Computed values

* CrPO5 (space group Cc), W substituting for Cr, 1 in 4: mBEEF (remark: doubtful: it includes the strain energy of another functional's geometry) substitutional energy -2.65 eV
* hexagonal Hf4CuGaC2 (space group P-6m2, #187), Ni-for-Cu substitution, 1-in-4 replacement: r²SCAN+rVV10 substitutional energy -0.42 eV